First-principles data

hydroxylated monoclinic ZrO2(-111), with 4.5 bridging OH per nm², surface Zr atom (bonded to 7 O; 1.6 Å below the adsorbate-free surface's top heavy atom) beside intact adsorbed acetone, coverage 0.75 per nm²
functional: r²SCAN ΔSCF on r²SCAN+rVV10 geometries
remark: its lab check passed, but had no case like this; its calibration, in a metal, may not carry over; a bond of the surface opens; less sure for a transition metal in a compound
Zr 3d5/2 binding energy (referenced to the vacuum level of the adsorbate-free surface, calibrated to one measured line): 185.85 eV